Simulation summary

rhombohedral BaCdF4 (barium cadmium fluoride) (#166); DFT (r2SCAN); me*: 0.53 m₀
orthorhombic SrIn2Al2 intermetallic (#44); PBE+D3; atomic volume: 26 A^3/atom